DFT results

| formula | symmetry | functional | remark | energy relative to the Fddd phase [meV/atom] |
|---|---|---|---|---|
| titanium disilicide | Fm$\bar{3}$m, #225 | rSCAN | doubtful: it includes the strain energy of another functional's geometry | 698.5 |